Relaxed structures from a DFT study of the aqueous cleavage of the Si-O bond of Si-OH at a bridgehead of the cage Si(OSiH2O)3SiH (a cluster model of SiO2) by acid hydrolysis with H3O⁺; 3 further explicit waters

They can include metastable forms and fragments. Learned potentials proposed many of the starting structures.

The reactants' complex (17 H, 11 O and 5 Si atoms, charge +1, singlet), relaxed in B3LYP-D4 in a continuum of water:
33
pbc="F F F"
O -3.423 -0.36 -1.874
Si -3.815 0.436 -0.489
O -2.606 0.197 0.601
Si -1 0.079 0.824
O -0.671 0.613 2.302
O -0.217 0.907 -0.337
Si 0.216 0.809 -1.925
O -0.908 -0.122 -2.697
Si -2.17 -1.143 -2.576
O -1.747 -2.403 -1.621
Si -1.309 -2.823 -0.096
O -0.594 -1.509 0.622
O 1.811 1.069 3.276
O 2.27 -1.685 0.338
O 2.422 2.45 -0.619
O 3.11 0.616 1.05
H -3.938 1.876 -0.783
H -5.053 -0.136 0.065
H 2.766 -0.301 0.724
H 1.516 0.135 -2.068
H 0.171 2.152 -2.52
H -2.562 -1.629 -3.896
H -2.511 -3.205 0.667
H -0.299 -3.891 -0.158
H 1.908 1.968 3.631
H 0.247 0.758 2.641
H 2.063 0.474 4.002
H 1.302 -1.706 0.478
H 2.39 -1.824 -0.615
H 2.836 1.342 0.382
H 1.967 3.188 -0.181
H 3.179 2.853 -1.074
H 2.649 0.814 1.927

The products' complex (17 H, 11 O and 5 Si atoms, charge +1, singlet), relaxed in B3LYP-D4 in a continuum of water:
33
pbc="F F F"
O 2.365 1.993 2.458
Si 1.921 0.611 3.234
O 0.689 -0.07 2.384
Si -0.01 -0.38 0.954
O -1.628 -1.875 -2.52
O -0.907 0.927 0.516
Si -1.068 2.503 1.014
O 0.429 3.177 1.073
Si 2.024 2.821 1.09
O 2.353 1.865 -0.19
Si 2.261 0.425 -0.965
O 1.16 -0.541 -0.185
O -0.886 -1.716 1.09
O -3.073 -2.326 -0.38
O 0.671 -2.808 -1.888
O -1.497 0.67 -2.333
H 1.427 0.943 4.581
H 3.071 -0.312 3.261
H -2.244 -2.106 -1.755
H -1.881 3.198 0.004
H -1.663 2.534 2.362
H 2.812 4.047 1.031
H 3.568 -0.253 -0.915
H 1.792 0.656 -2.343
H -1.693 -1.907 0.549
H -1.534 -0.848 -2.495
H -0.709 -2.279 -2.289
H -3.834 -1.732 -0.274
H -3.416 -3.223 -0.231
H 0.628 -3.694 -1.492
H 0.949 -2.212 -1.165
H -1.335 0.843 -1.384
H -0.743 1.068 -2.798

An intermediate (17 H, 11 O and 5 Si atoms, charge +1, singlet), relaxed in B3LYP-D4 in a continuum of water:
33
pbc="F F F"
O -2.913 1.089 -1.85
Si -1.507 1.85 -2.236
O -0.406 1.607 -1.042
Si 0.123 0.297 -0.197
O 0.663 1.636 1.139
O -0.826 -0.316 0.999
Si -2.286 -0.091 1.707
O -3.427 0.003 0.523
Si -3.588 -0.192 -1.093
O -2.807 -1.555 -1.544
Si -1.249 -2.106 -1.624
O -0.231 -0.861 -1.381
O 1.798 0.806 3.389
O 2.629 -2.005 -1.683
O 3.591 0.543 1.329
O 1.77 -0.128 -0.215
H -1.009 1.317 -3.519
H -1.772 3.298 -2.308
H 1.192 2.39 0.831
H -2.311 1.173 2.468
H -2.557 -1.26 2.562
H -5.005 -0.281 -1.438
H -1.021 -2.648 -2.977
H -1.087 -3.15 -0.589
H 1.419 0.002 3.779
H 1.034 1.343 2.021
H 1.874 1.441 4.12
H 2.265 -1.967 -2.583
H 3.592 -1.954 -1.796
H 4.252 -0.166 1.392
H 3.153 0.589 2.212
H 2.099 -0.89 -0.838
H 2.549 0.187 0.443
